DFT results

Within DFT-r2SCAN, Ti₈ON₄ [P-4m2, tetragonal] is found to have a superconducting transition temperature for μ* = 0.10 of 8.1 K and a superconducting transition temperature for μ* = 0.16 of 4.0 K.
Within DFT-r2SCAN, Ca2In [Pnma] is found to have a superconducting transition temperature for μ* = 0.10 of 0.00 K and a superconducting transition temperature for μ* = 0.16 of 0.00 K.
Within PBEsol+SOC, HfCuSiAs [P4/nmm, tetragonal] is found to have a superconducting transition temperature for μ* = 0.10 of 0.00 K and a superconducting transition temperature for μ* = 0.16 of 0.00 K.
Zr₃RhIrIn₃ [P-6, hexagonal] was studied in DFT-r2SCAN, where its superconducting transition temperature for μ* = 0.10 equals 0.00 K and its superconducting transition temperature for μ* = 0.16 equals 0.00 K.
Within DFT-r2SCAN, Ta₄NbRh [Cmmm, orthorhombic] is found to have a superconducting transition temperature for μ* = 0.10 of 0.00 K and a superconducting transition temperature for μ* = 0.16 of 0.00 K.
Within PBEsol+SOC, IrAl₄Ge [I4₁/amd, tetragonal] is found to have a superconducting transition temperature for μ* = 0.10 of 0.23 K and a superconducting transition temperature for μ* = 0.16 of 0.00 K.
Within DFT-r2SCAN, CaYS₂ [R-3m, rhombohedral] is found to have a superconducting transition temperature for μ* = 0.10 of 0.28 K and a superconducting transition temperature for μ* = 0.16 of 0.00 K.
spinel CuRh2S4 [Fd-3m] was studied in DFT-r2SCAN, where its superconducting transition temperature for μ* = 0.10 equals 4.4 K and its superconducting transition temperature for μ* = 0.16 equals 2.0 K.
Within DFT-r2SCAN, CaAu₂Si₂ [I4/mmm, tetragonal] is found to have a superconducting transition temperature for μ* = 0.10 of 0.35 K and a superconducting transition temperature for μ* = 0.16 of 0.00 K.
LaMgPt₄ [F-43m, cubic] was studied in DFT-r2SCAN, where its superconducting transition temperature for μ* = 0.10 equals 1.0 K and its superconducting transition temperature for μ* = 0.16 equals 0.37 K.
Within DFT-r2SCAN, C15 TaV₂ [Fd-3m, cubic] is found to have a superconducting transition temperature for μ* = 0.10 of 17 K and a superconducting transition temperature for μ* = 0.16 of 12 K.
Within DFT-r2SCAN, LaPdCuGe₂ [I-4m2, tetragonal] is found to have a superconducting transition temperature for μ* = 0.10 of 0.46 K and a superconducting transition temperature for μ* = 0.16 of 0.00 K.
PtSi₂ [Pnnm, orthorhombic] was studied in PBEsol+SOC, where its superconducting transition temperature for μ* = 0.10 equals 0.57 K and its superconducting transition temperature for μ* = 0.16 equals 0.00 K.
Within DFT-r2SCAN, ScMgZn2 [Fm-3m] is found to have a superconducting transition temperature for μ* = 0.10 of 0.00 K and a superconducting transition temperature for μ* = 0.16 of 0.00 K.
Within DFT-r2SCAN, SrNiIn₄ [Cmcm, orthorhombic] is found to have a superconducting transition temperature for μ* = 0.10 of 0.19 K and a superconducting transition temperature for μ* = 0.16 of 0.00 K.
Within DFT-r2SCAN, Sr₅Al₉ [R-3m, rhombohedral] is found to have a superconducting transition temperature for μ* = 0.10 of 0.28 K and a superconducting transition temperature for μ* = 0.16 of 0.00 K.
Y₃RhZn₂ [Cmmm, orthorhombic] was studied in DFT-r2SCAN, where its superconducting transition temperature for μ* = 0.10 equals 0.45 K and its superconducting transition temperature for μ* = 0.16 equals 0.00 K.
Within DFT-r2SCAN, Cu₂PSe₄ [I-42m, tetragonal] is found to have a superconducting transition temperature for μ* = 0.10 of 2.0 K and a superconducting transition temperature for μ* = 0.16 of 0.71 K.
orthorhombic molybdenum hemicarbide was studied in DFT-r2SCAN, where its superconducting transition temperature for μ* = 0.10 equals 8.5 K and its superconducting transition temperature for μ* = 0.16 equals 4.5 K.
Mg₄IrCu [I422, tetragonal] was studied in DFT-r2SCAN, where its superconducting transition temperature for μ* = 0.10 equals 0.00 K and its superconducting transition temperature for μ* = 0.16 equals 0.00 K.
Within DFT-r2SCAN, Ru5PdAl6 [Immm] is found to have a superconducting transition temperature for μ* = 0.10 of 0.00 K and a superconducting transition temperature for μ* = 0.16 of 0.00 K.
Within DFT-r2SCAN, ordered Ba₀.₅Sr₀.₅Si [Amm2, orthorhombic] is found to have a superconducting transition temperature for μ* = 0.10 of 0.00 K and a superconducting transition temperature for μ* = 0.16 of 0.00 K.
Within DFT-r2SCAN, Cu3Au-type ScPt₃ is found to have a superconducting transition temperature for μ* = 0.10 of 0.16 K and a superconducting transition temperature for μ* = 0.16 of 0.00 K.
ZrIrSi [Pnma] was studied in DFT-r2SCAN, where its superconducting transition temperature for μ* = 0.10 equals 6.2 K and its superconducting transition temperature for μ* = 0.16 equals 3.2 K.